Computed values

r2SCAN gives near-interfacial V_O defect with one H atom added, a-SiO₂ on a-InGaZnO₄, model #2 (1.2 Å into the amorphous InGaZnO4 from interface 1) (remark: one site in one model; the passivant doesn't stay bonded at the defect; the defect moves or rebonds away from this site; its depth differs with its charge; this method missed its lab check) an O-H bond length, charge state +3 of 0.999 Å, a ν̃_harm(O-H), charge state +3 of 3062 cm⁻¹, an anharmonic O–H stretch-mode frequency at charge state +3 of 2695 cm⁻¹, an O-D stretch frequency in the harmonic approximation, charge state +3 of 2229 cm⁻¹ and an O-D local vibrational mode (LVM) frequency with anharmonic correction, charge state +3 of 2038 cm⁻¹.